Computed values

- WMo3S2Se6 (space group Cm), -4.5% biaxial strain in the (100) plane: r2SCAN+D3(BJ) longest center-to-vertex distance in the S coordination polyhedron 2.379 Å, out-of-plane strain ε⊥ for the (100) orientation 2.050 %
- ordered Hf₀.₂₅Zr₀.₂₅Ti₀.₅Re₂ (space group P3m1, No. 156): PET-OMat-S (machine-learned potential) G_Hill 58.18 GPa, isotropic Young's modulus in the Voigt–Reuss–Hill (VRH) scheme 162.2 GPa, elastic tensor component C11 349.4 GPa, elastic tensor component C12 223.1 GPa, elastic tensor component C13 196.7 GPa, elastic tensor component C33 367.8 GPa